DFT results

reaction NbI5* + Si* → NbI4* + SiI* on Si-terminated NbSi2(10-12) by r²SCAN+rVV10//rev-vdW-DF2 (remark: the same calculation in rev-vdW-DF2 missed its lab check; only an estimate, as no saddle converged) → energy barrier measured from the isolated adsorbed reactants 0.66 eV
gas-phase reaction ZrCp2I2 → ZrCp2I + I by a collision-limit estimate on ωB97M-V//PBE0-D3(BJ) (remark: not checked against measurements) → log₁₀ of the upper-bound high-pressure-limit rate coefficient in s⁻¹ at 200 °C -12.7, log₁₀ of the upper-bound high-pressure-limit rate coefficient in s⁻¹ at 300 °C -7.6, log₁₀ of the upper-bound high-pressure-limit rate coefficient in s⁻¹ at 400 °C -3.9
initially unpassivated aluminum (111) surface with sulfur adsorbed to an areal density of 10.9 atoms/nm², reaction S(g) → S(surface), 0.83 nm² cell by RPBE//r²SCAN+rVV10 (remark: r2SCAN+rVV10 missed its lab check; a rebuilt layer, which a real surface needn't reach) → mean differential reaction energy over the range from zero to this coverage -4.40 eV
diamond cubic elemental silicon, Pt_{Si}-Na_{i} associate, net spin 1 μB at charge 0 and 0 μB at charge -1 by HSE06 (remark: the spin is unsure; such values missed their lab check) → emission linewidth at 0 K for hole capture by the -1 charge state 0.12 eV